| crystal | space group | system | expt. | theory | result |
|---|---|---|---|---|---|
| BiSbS3 | - | sheet, +1.5% biaxial strain in its plane | - | PBEsol+D3(BJ) | m$_{e}$* 0.15 m₀ |
| AuNiO2 | P-4m2 | - | - | PET-OMat-S (machine-learned potential) | volume 13 Å3/atom |
| YLuO$_{3}$ | R32, rhombohedral | - | - | MACE-MPA-0+D3(BJ) (machine-learned potential) | bulk elastic modulus 149 GPa |
| TiO$_{2}$-II | Pbcn, orthorhombic | - | TiO2 (anatase, I41/amd): smallest direct gap 3.5 eV | PBE0 | computed smallest direct gap 4.914 eV |
| PdCo$_{3}$ | Pm-3m, cubic | - | - | GGA-PBE | lowest optical-branch frequency at the BZ center (negative for an imaginary mode) 88.77 cm⁻¹ |
| Ge-II | - | - | - | GGA-PBEsol | lowest optical-branch frequency at the BZ center (negative for an imaginary mode) 70.84 cm⁻¹ |
| HfTiO4 | P21/m | -1.2% biaxial strain in the (010) plane | - | SCAN | computed smallest direct gap 3.895 eV |
| Cs$_{2}$SnPbCl$_{3}$Br$_{3}$ | Pm, monoclinic | under an applied pressure of 1.5 GPa | - | HSE06@PBE | computed smallest direct gap 1.717 eV |